With PBEsol, we obtain for layered hexagonal AlN alloyed with Be and Ti (8.33% and 8.33% of the cation sublattice, respectively), flat layers imposed (stress-free, one quasi-random Al40Be4Ti4N48 cell) (remark: not checked against measurements) a relative energy with respect to the wurtzite phase of 127.6 meV per formula unit. Calculations on a Zn substitutional on Ti in anatase (titania) (charge -1, spin 1/2, about C2v symmetry, nucleus: O with 2 Ti at 2.07 Å and 1 Zn at 2.21 Å, with the most spin) with HSE06 (remark: this charge is never the stable one) yield a ¹⁷O HFC principal value A_ii (lowest in magnitude) of 81.2 MHz, a ¹⁷O HFC principal value A_ii (second largest in magnitude) of 81.5 MHz, a ¹⁷O A-tensor eigenvalue of largest magnitude of -312 MHz and a core correction A_1c to the ¹⁷O Fermi-contact hyperfine coupling of 113 MHz. Calculations on the gas-phase dissociative ionization e⁻ + P(NH2)(OtBu)2 → P(NH2)(OtBu)⁺ + OtBu + 2 e⁻ with ωB97M-V//ωB97X-D3(BJ) (remark: not checked against measurements) yield a thermochemical threshold at 0 K of 9.68 eV. With rev-vdW-DF2//r2SCAN+rVV10, we obtain for the reaction Zn* + 2 F* + 2 THF(g) → Zn vacancy + ZnF2(THF)2(g) at a top Zn atom (originally bonded to 5 F) on ZnF2(110) (1.65 nm² cell) (remark: not checked against measurements) a ΔE_rxn per atom removed (overall reaction) of 1.71 eV. With r2SCAN ΔSCF on r2SCAN+rVV10 geometries, we obtain for an N atom (in C4H12NSi; bonded to H, C and Si, and to Ti of the surface) of the adsorbed product of the step SiH2(NHtBu)2 → SiH2(NHtBu)* + NHtBu* on clean (100)-oriented TiN surface (coverage 0.86 per nm²) (remark: not checked against measurements; the program warned about the relaxation's electronic state; the product may have lower forms; the hole is probably overscreened in this small cell) a core-level N 1s binding-energy shift (relative to N bonded to H, C and Si in gaseous SiH2(NHtBu)2, after adding the adsorbate-free surface's work function) of -1.03 eV and a final-state (screening) part of the N 1s shift (relative to N bonded to H, C and Si in gaseous SiH2(NHtBu)2, after adding the adsorbate-free surface's work function) of -2.19 eV. With DD-PBE0 on HSE06 geometries, we obtain for a Pt substitutional on Al in α-aluminium oxide (R-3c, #167) (charge -2, spin 1/2, about C1 symmetry, nucleus: Pt with 3 O at 2.01 to 2.12 Å, part of the defect and with the most spin) (remark: this charge is never the stable one) a net spin within the atom's Voronoi cell of 0.740 electrons. With r2SCAN with HSE06 band edges, we obtain for Fe on Pb's site in PbZrO3 (Pbam) (on the 4g site with 4 O neighbours at a mean 2.50 Å) (remark: a further charge may be stable; the carriers may be the host's own; a charge may not be stable; this method missed its lab check) a maximum stable charge state, q_max of 3 e. Calculations on a complex of a Mg substitutional on Hf and a W substitutional on Hf in HfZrO4 (hafnium zirconate) (Pc, #7) (polar orthorhombic phase, Hf and Zr in alternate (001) planes, charge 0, atom: W with 7 O at 1.79 to 2.22 Å, part of the defect) with PBEsol ΔSCF on r2SCAN geometries (remark: such values missed their lab check, which had only other elements) yield a W 4f core-level binding energy shift relative to substitutional W on the Hf site in charge state +2 of -0.37 eV.